Calculated properties

| Formula | Space group | Method | Computed largest eigenvalue gap in the neighborhood of the Fermi level [eV] | Computed occupied-unoccupied gap [eV] |
|---|---|---|---|---|
| monoclinic Cd5MgSeTe5 | Pm | hybrid DFT (HSE06) | 1.600 | 1.600 |